Calculated properties

SbBr$_{4}$ [P-43m] by r²SCAN+rVV10 => magnetic moment 0.00 μ_B/atom
Heusler Rh2MnGe [Fm-3m] by DFT (r2SCAN) => magnetic moment 1.25 μ_B/atom [measured: saturation moment per atom = 1.16 μB (L2_1 Heusler)]
Pt$_{2}$SnO$_{6}$ [C2/m] by hybrid DFT (HSE06) => magnetic moment 0.00 μ_B/atom
CdAs$_{4}$ [P2$_{1}$/c] by r²SCAN+rVV10 => magnetic moment 0.00 μ_B/atom